DFT results

| Compound | Space group | Case | Functional | Remark | Result |
|---|---|---|---|---|---|
| VNi$_{2}$Ga | P6$_{3}$/mmc, No. 194 | neutral nitrogen interstitial defect, periodic cell with 32 atoms | HSE06 | - | density of states within about 0.4 eV of the Fermi level 0.406 states/eV per atom |
| Hf$_{2}$Zr$_{5}$C$_{3}$N$_{4}$ | Cm, No. 8 | neutral vacancy on the nitrogen sublattice (site 4 of 4), periodic cell with 42 atoms | r2SCAN+SOC | - | density of states within about 0.4 eV of the Fermi level 0.217 states/eV per atom |
| CaCu$_{2}$P$_{2}$ | I4/mmm, No. 139 | neutral vacancy on the calcium sublattice, periodic cell with 25 atoms | N12 | - | density of states within about 0.4 eV of the Fermi level 0.178 states/eV per atom |
| Nb$_{6}$C$_{3}$N | R3, No. 146 | substitutional boron impurity at the carbon site (site 1 of 3), site fraction 1/12 | r2SCAN | - | density of states within about 0.4 eV of the Fermi level 0.426 states/eV per atom |
| Fe$_{2}$Co$_{2}$Al$_{7}$ | C2/m, No. 12 | substitutional nickel impurity at the iron site, site fraction 1/6 | HSE06 | doubtful: the run may have ended in a false, metastable or unconverged electronic or spin state | density of states within about 0.4 eV of the Fermi level 0.164 states/eV per atom; spin polarisation near the Fermi level 11.65 %; net spin moment of the cell 14.93 μB; largest spin moment on one atom 2.433 μB |
| Sr$_{2}$Ir$_{3}$PtGa$_{4}$ | P$\bar{4}$m2, No. 115 | substitutional silicon impurity at the gallium site (site 1 of 3), site fraction 1/16 | HSE12 | - | density of states within about 0.4 eV of the Fermi level 0.271 states/eV per atom |
| TiNbZn$_{6}$ | P4/mmm, No. 123 | - | r2SCAN+rVV10 | - | density of states within about 0.4 eV of the Fermi level 0.513 states/eV per atom |
| Pd$_{5}$AuIn$_{3}$ | P6$_{3}$/mcm, No. 193 | - | TM | - | density of states within about 0.4 eV of the Fermi level 0.367 states/eV per atom |
| Hf2TiTe6 | P-3m1 | Se substituting for Te (site 1 of 3), 1 in 24 | HSE06+D3(BJ) | - | density of states within about 0.4 eV of the Fermi level 0.223 states/eV per atom |
| Ba4Zn3 | R-3m | - | PBEsol | - | density of states within about 0.4 eV of the Fermi level 1.032 states/eV per atom |
| LaY$_{2}$Al$_{9}$ | C2/m, No. 12 | neutral vacancy on the aluminum sublattice (site 3 of 3), periodic cell with 36 atoms | PBEsol | - | density of states within about 0.4 eV of the Fermi level 0.505 states/eV per atom |
| TaS$_{2}$ | R$\bar{3}$m, No. 166 | substitutional tin impurity at the tantalum site, site fraction 1/8 | r2SCAN | - | density of states within about 0.4 eV of the Fermi level 0.456 states/eV per atom |